{"formula": "TiPtO4", "sg": "I41md", "xc": "DFT (r2SCAN)", "hole mass (harmonic mean over directions) [m_e]": 1.444}
{"formula": "Cu2SbPS6", "sg": "Cm", "xc": "DFT (r2SCAN)", "remark": "doubtful", "hole mass (harmonic mean over directions) [m_e]": 3.416}
{"formula": "HgVO₃", "sg": "P1̄", "xc": "r2SCAN+D3(BJ)", "remark": "doubtful", "hole mass (harmonic mean over directions) [m_e]": 0.963}
{"formula": "ZnAs2F12", "sg": "P-1", "xc": "r2SCAN+D3(BJ)", "remark": "doubtful", "hole mass (harmonic mean over directions) [m_e]": 4.985}